formula  space group  system  functional  remark  result  lab value
Pd₅Au₂Te  I4/mmm  -  DFT-PBEsol  -  ΔEf -0.17 eV atom⁻¹  -
AgCuSnTe₃  P2₁/m  -  DFT-PBEsol  -  cell parameter a 8.234 angstrom; unit-cell edge length b 4.292 angstrom; lattice parameter c 8.610 angstrom; crystallographic density Dx 7.348 g/cm^3; mean nearest-neighbor separation 2.747 angstrom; conventional unit cell angle β 91.64 °  -
Pd4Te  P-421c  -  MACE-MPA-0 (machine-learned potential)  without LO-TO splitting  top zone-centre optical mode 200 cm^-1  -
LaScPd₂Ga₂  -  (10-10) film, ≈12 Å thick, Ga → In substitution at the outermost Ga sites  optPBE-vdW  -  calculated band-gap energy 0.00 eV  -
LaRhAl₁₁  P-1  neutral Al vacancy (V_{Al}) (next to 8 Al and 2 Rh), 26-atom host supercell  DFT-PBEsol  -  mean density of states in a window of roughly ±0.4 eV centred on EF 0.404 states/eV per atom  -
Ba2CuZn  R3m  (11-20) surface, 4.5 Å film  DFT-r2SCAN  -  mean nearest-neighbor separation 2.796 angstrom; separation of the film's two opposite outermost atomic planes 2.391 angstrom; minimum atomic pair distance r_min 2.418 angstrom  -
NbWSnS₆  Cm  sheet, 2-layer-thick film  rVV10  -  cleavage energy Ecl 0.44 J/m²  -
Au₄Cu  I4/m  (100) surface, 12.8 Å slab  EAM (force field)  -  E_surf 1.73 J/m²  Cu0.2Au0.8 (alloy): mean surface energy 1.14 J/m² (1123 K)
Sc₅GaN₆  C2/m  -  DFT (LDA)  -  reciprocal of the direction-averaged inverse hole effective mass 0.396 mₑ  -
CaMnRuSi₂  I-4m2  (100) surface, 6.0 Å slab  BEEF-vdW  doubtful: it includes the strain energy of another functional's geometry  E_surf 1.73 J/m²  -
Ti₂RhPtCuAgAl₂  I-4  -  r2SCAN+SOC  -  ΔEf -0.64 eV atom⁻¹  -
Nb₂CSb  R-3m  (11-20) surface, 8.2 Å slab  DFT-PBEsol  -  work function Φ 4.06 eV  -